Calculations on nitrogen trapped by the titanium vacancy in cubic RuTi in Pm$\bar{3}$m, No. 221 (N surrounded by 1 Ru and 4 Ti, one Ru atom transferred from the Ru to the Ti sublattice) with r²SCAN (remark: rough, from a coarse k-mesh) yield a defect relaxation volume of -2.1 Å3.